First-principles data

## amorphous-phase SiO2, θ(F) = 4.1 nm⁻², etch step (*O)2SiF2 + F(g) → (*O)SiF3 + *O• (F• breaking the Si-O back bond, from the Si side), site with one Si atom initially bonded to two F (1.56, 1.58 Å) and two O (1.60, 1.61 Å), 1.45 nm² surface cell
transition-state theory on r2SCAN+rVV10 results
remark: this method missed its lab check on barriers; one patch of a glass that a learned potential made; one site of one small amorphous model; semilocal DFT tends to lower or remove radicals' barriers; the surface is metastable, as it has a lower form
log10 of the rate constant of crossing the barrier in s⁻¹ (from the adsorbed state, 25 °C): 10.8
log10 of the rate constant of crossing the barrier in s⁻¹ (from the adsorbed state, 250 °C): 11.3
log10 of the rate constant of crossing the barrier in s⁻¹ (from the adsorbed state, 600 °C): 11.6